First-principles data

According to PBEsol, interstitial Ti in 4H-SiC (P63mc) (4H polytype, charge +2, 2 unpaired electrons) (remark: from a small supercell, whose images affect the defect strongly; the force constants are rough) has a k_stretch(Ti–C) for the 3 nearest C atoms of 9.7 eV/Å², a k_stretch(Ti–Si) for the 3 nearest Si atoms of 14.1 eV/Å², a Ti–C stretching force constant for the 4th to 6th nearest C atoms of 2.7 eV/Å² and a Ti–Si stretching force constant for the 4th to 6th nearest Si atoms of 6.0 eV/Å².